{"compound": "clean W(110)", "system": "inhibitor layer of tris(dimethylamino)(methyl)silane (bound by SiMe(NMe2)3 → SiC5H15N2* + C2H6N*), A = 1.48 nm² per cell", "method": "rev-vdW-DF2//r2SCAN+rVV10", "remark": "r2SCAN+rVV10 missed its lab check on layers' densities and losses", "saturation coverage, until sites run out or further molecules gain over 1.7 eV less than the first [molecules per nm²]": 1.3}